Computed values

Crystal & Space group & Theory & Remark & E$_{f}$ [eV atom⁻¹] \\
\hline
TiCo$_{2}$Pt & P4/mmm, no. 123 & r²SCAN & doubtful & -0.51 \\